When trigonal YGeTaO6 (No. 149) is calculated with r2SCAN, the net spin moment is 0.00 μ_B/atom. We ran r2SCAN on monoclinic Au2SbAsTe2 (No. 14) and found that its net spin moment is 0.00 μ_B/atom. When tetragonal Ta3WSe2 (No. 99) is calculated with r2SCAN, the net spin moment is 0.00 μ_B/atom. We ran r2SCAN on tetragonal ReAlSi (No. 129) and found that its net spin moment is 0.00 μ_B/atom.